Calculated properties

According to r2SCAN+rVV10, SrLaCuTeSe<sub>2</sub> in Cmcm has a valence-band separation E<sub>v1</sub> − E<sub>v2</sub> of 0.06 eV.
According to r2SCAN+rVV10, Tl2CdSiS4 in I-42m has a valence-band separation E<sub>v1</sub> − E<sub>v2</sub> of 0.61 eV.